At the HSE06 + SOC level, electron carriers in Ag$_3$AsO$_4$ (C2/c, #15) shows a thermoelectric power at 900 K and a carrier density of 1e+18 cm⁻³ of -537 uV/K, a thermoelectric power at 900 K and a carrier density of 1e+19 cm⁻³ of -341 uV/K and a thermoelectric power at 900 K and a carrier density of 1e+20 cm⁻³ of -159 uV/K.
According to r2SCAN + SOC, hole carriers in Ba$_2$LaBiO$_6$ (C2/m, #12) has a thermoelectric power at 600 K and a carrier density of 1e+18 cm⁻³ of 814 uV/K, a thermoelectric power at 600 K and a carrier density of 1e+19 cm⁻³ of 616 uV/K, a thermoelectric power at 600 K and a carrier density of 1e+20 cm⁻³ of 418 uV/K and a thermoelectric power at 600 K and a carrier density of 1e+21 cm⁻³ of 228 uV/K.
According to r2SCAN+U, InMoO$_4$ (P-3m1, #164) has an electronic part of the relative permittivity (ε$_{el}$) of 3.46, an ε$_{ion}$ of 15.5, an optical index n of 1.86, a n$_{max}$ − n$_{min}$ of 0.099, a below-gap reflectance of 0.091 and an α$_e$ of 11.7 Å³ per formula unit.
According to r2SCAN, LiCaAlN$_2$ (P2$_1$/c, #14) (at 600 K) has a lattice thermal conductivity of 4.8 W/mK, a lattice thermal conductivity without isotope scattering of 4.9 W/mK, a lattice thermal conductivity at a grain size of 100 nm of 3.8 W/mK, a phonon thermal diffusivity of 1.5 mm²/s, a volumetric heat capacity at constant volume of 3.31 MJ/(m³ K) and a C$_v$-weighted anharmonic phonon linewidth as % of frequency of 3.1.